When Al(N(CH3)2)2F adsorbed on Al/Co-terminated CoAl(110) is calculated with detailed balance with unit sticking on rev-vdW-DF2 (remark: this method missed its lab check on binding energies), the log10 k_des (s⁻¹) at 200 °C is -7.1, the log10 k_des (s⁻¹) at 300 °C is -2.5 and the log10 k_des (s⁻¹) at 400 °C is 0.7.

When SiCl4 bound to the silicon-terminated (10-11) face of hexagonal-phase MoSi2 is calculated with detailed balance with unit sticking on optB88-vdW//rev-vdW-DF2 (remark: the same calculation in rev-vdW-DF2 missed its lab check on binding energies), the log10 k_des (s⁻¹) at 200 °C is 10.6, the log10 k_des (s⁻¹) at 300 °C is 11.4 and the log10 k_des (s⁻¹) at 400 °C is 11.9.

We ran detailed balance with unit sticking on r²SCAN+rVV10//rev-vdW-DF2 on Al(C2H5)Br2* on Al/Sc-terminated Al3Sc(111) (remark: the same calculation in rev-vdW-DF2 missed its lab check on binding energies; some starts fell apart, so it may be short-lived) and found that its log10 k_des (s⁻¹) at 200 °C is -4.4, its log10 k_des (s⁻¹) at 300 °C is -0.7 and its log10 k_des (s⁻¹) at 400 °C is 1.9.

We ran detailed balance with unit sticking on optB88-vdW//rev-vdW-DF2 on adsorbed CH3CHCHC(CH3)O on Mo(110) (remark: the same calculation in rev-vdW-DF2 missed its lab check on binding energies) and found that its log10 k_des (s⁻¹) at 200 °C is -12.3, its log10 k_des (s⁻¹) at 300 °C is -6.7 and its log10 k_des (s⁻¹) at 400 °C is -2.8.

When CH3NCH2 on Si-terminated MnP-type RhSi(011), axes b < a < c is calculated with detailed balance with unit sticking on RPBE//rev-vdW-DF2 (remark: the same calculation in rev-vdW-DF2 missed its lab check on binding energies), the log10 k_des (s⁻¹) at 200 °C is 9.7, the log10 k_des (s⁻¹) at 300 °C is 10.8 and the log10 k_des (s⁻¹) at 400 °C is 11.6.

We ran detailed balance with unit sticking on optB88-vdW//rev-vdW-DF2 on N2 adsorbed on Rh(111) (remark: the same calculation in rev-vdW-DF2 missed its lab check on binding energies) and found that its log10 k_des (s⁻¹) at 200 °C is 9.2, its log10 k_des (s⁻¹) at 300 °C is 10.2 and its log10 k_des (s⁻¹) at 400 °C is 10.9.

When adsorbed SiI2(CH3)2 on Cu(111) is calculated with detailed balance with unit sticking on optB88-vdW//rev-vdW-DF2 (remark: the same calculation in rev-vdW-DF2 missed its lab check on binding energies), the log10 k_des (s⁻¹) at 200 °C is 8.3, the log10 k_des (s⁻¹) at 300 °C is 9.7 and the log10 k_des (s⁻¹) at 400 °C is 10.7.

When Ni(CO)4* on Ni/Si-terminated NiSi(111) is calculated with detailed balance with unit sticking on rev-vdW-DF2 (remark: this method missed its lab check on binding energies; some starts fell apart, so it may be short-lived), the log10 k_des (s⁻¹) at 200 °C is 6.6, the log10 k_des (s⁻¹) at 300 °C is 8.7 and the log10 k_des (s⁻¹) at 400 °C is 10.1.

We ran detailed balance with unit sticking on RPBE//rev-vdW-DF2 on SiH3OC(CH3)(CHC(CH3)(O))/Ir(211) (remark: the same calculation in rev-vdW-DF2 missed its lab check on binding energies; a lower, chelated state may have been missed; some starts fell apart, so it may be short-lived) and found that its log10 k_des (s⁻¹) at 200 °C is 8.5, its log10 k_des (s⁻¹) at 300 °C is 10.4 and its log10 k_des (s⁻¹) at 400 °C is 11.6.

When adsorbed Al(CH3)Cl2 on Ni(111) is calculated with detailed balance with unit sticking on r²SCAN+rVV10//rev-vdW-DF2 (remark: the same calculation in rev-vdW-DF2 missed its lab check on binding energies; a bond is so stretched that an adsorbate may be little more than its pieces; some starts fell apart, so it may be short-lived), the log10 k_des (s⁻¹) at 200 °C is -5.7, the log10 k_des (s⁻¹) at 300 °C is -1.9 and the log10 k_des (s⁻¹) at 400 °C is 0.8.

We ran detailed balance with unit sticking on optB88-vdW//rev-vdW-DF2 on atomic F adsorbed on Si/Ti-terminated C54-TiSi2(131) (axes a < b < c) (remark: the same calculation in rev-vdW-DF2 missed its lab check on binding energies) and found that its log10 k_des (s⁻¹) at 200 °C is -47.9, its log10 k_des (s⁻¹) at 300 °C is -37.0 and its log10 k_des (s⁻¹) at 400 °C is -29.4.

When CoI2 adsorbed on Co/Si-terminated CoSi(100) is calculated with detailed balance with unit sticking on rev-vdW-DF2 (remark: this method missed its lab check on binding energies), the log10 k_des (s⁻¹) at 200 °C is -29.0, the log10 k_des (s⁻¹) at 300 °C is -20.9 and the log10 k_des (s⁻¹) at 400 °C is -15.1.

We ran detailed balance with unit sticking on optB88-vdW//rev-vdW-DF2 on BH2N(C(CH3)(NCH3))(CH3)(ad) on the ruthenium (0001) crystal face (remark: the same calculation in rev-vdW-DF2 missed its lab check on binding energies) and found that its log10 k_des (s⁻¹) at 200 °C is -14.1, its log10 k_des (s⁻¹) at 300 °C is -8.0 and its log10 k_des (s⁻¹) at 400 °C is -3.7.

We ran detailed balance with unit sticking on optB88-vdW//rev-vdW-DF2 on Al(N(CH3)2)3 adsorbed on Al-terminated θ-CuAl2(001) (remark: the same calculation in rev-vdW-DF2 missed its lab check on binding energies) and found that its log10 k_des (s⁻¹) at 200 °C is -9.8, its log10 k_des (s⁻¹) at 300 °C is -4.7 and its log10 k_des (s⁻¹) at 400 °C is -1.2.

When WBr5 adsorbate on the silicon-terminated (112) face of tetragonal-phase WSi2 is calculated with detailed balance with unit sticking on RPBE//rev-vdW-DF2 (remark: the same calculation in rev-vdW-DF2 missed its lab check on binding energies), the log10 k_des (s⁻¹) at 200 °C is 0.5, the log10 k_des (s⁻¹) at 300 °C is 3.6 and the log10 k_des (s⁻¹) at 400 °C is 5.7.

We ran detailed balance with unit sticking on r²SCAN+rVV10//rev-vdW-DF2 on SiH3Cl/CoSi2(111) (Si-terminated) (remark: the same calculation in rev-vdW-DF2 missed its lab check on binding energies) and found that its log10 k_des (s⁻¹) at 200 °C is 12.4, its log10 k_des (s⁻¹) at 300 °C is 12.7 and its log10 k_des (s⁻¹) at 400 °C is 12.9.